LDA run on MoReS3Se (space group No. 156), +0.5% biaxial strain in the (0001) plane finished: theoretical energy band gap = 0.00 eV
PET-OMat-S (machine-learned potential) run on tetragonal tungsten disilicide finished: bulk modulus B_0 = 216 GPa [expt.: bulk modulus 222 GPa]
r²SCAN run on VSe (vanadium monoselenide) (space group No. 194), on the lattice of VP finished: theoretical energy band gap = 0.00 eV
PET-OMAD-S (machine-learned potential) run on Ti2CuAl (space group No. 123), -0.5% biaxial strain in the (001) plane finished: strain energy E_s = 0.223 meV/atom, average in-plane stress (tensile positive) = -0.503 GPa